DFT results

a-SiO2 with a surface OH coverage of 4.1 per nm², RuO4 adsorbed on a full inhibitor layer of trimethoxy(phenyl)silane (bound by SiPh(OMe)3 + H* → SiC8H11O2* + CH4O; 2.1 per nm²), less one molecule per cell,, 1.45 nm² cell, gas at 10 Pa by transition-state theory on HSE06-D3(BJ)//r²SCAN+rVV10 (remark: not checked against measurements; one patch of a glass that a learned potential made; the reference layer relaxed to a lower form; the slab has a lower form; with estimated vibrations) -> log10 of the equilibrium fractional coverage of the molecular (non-dissociated) precursor state at 250 °C, ignoring its reactions -5.8
the gas-phase dissociative ionization e⁻ + SiBr3 → SiBr2 + Br⁺ + 2 e⁻ by PBE0-D3(BJ)//ωB97X-D3(BJ) (remark: not checked against measurements) -> reaction threshold energy from thermochemistry at 0 K 14.11 eV